Simulation summary

C adatom on the hollow site with a dangling bond and three Si back-bonds, near the SiO2 interface on polar 4H-SiC faces (model 3), 0.5 Å into the amorphous SiO2 from interface 1, the Si face, (0001), of 4H-SiC against SiO2, total charge 0, reaction: C• + H2 → C-H + H
functional: r2SCAN meta-GGA
remark: one path at one site in one model; the products have a lower arrangement; the same calculation in HSE06 missed its lab check
activation energy of the reverse reaction: 0.38 eV

(100)-(2×1) Si0.5Ge0.5 with one F on each dimer atom, etch step (*Ge)(*Si)(*SiF)GeF + F(g) → (*Ge)(*Si)GeF2 + *SiF• (F• breaking the Ge-Si dimer bond, from the Ge side), at a site where one Ge atom starts bonded to F at 1.74, Si at 2.40, Si at 2.47, Ge at 2.44 Å, 1.22 nm² cell
functional: HSE06-D3(BJ)//r²SCAN+rVV10
remark: this method missed its lab check on barriers; a barrierless path may exist; a lower path may exist; any barrier to the etchant's arrival is left out; its electronic state is in doubt; one random arrangement of the alloy; semilocal DFT tends to lower or remove radicals' barriers; the saddle covers only a later part of the step; the saddle covers only part of the step
Ea,rev: 0.60 eV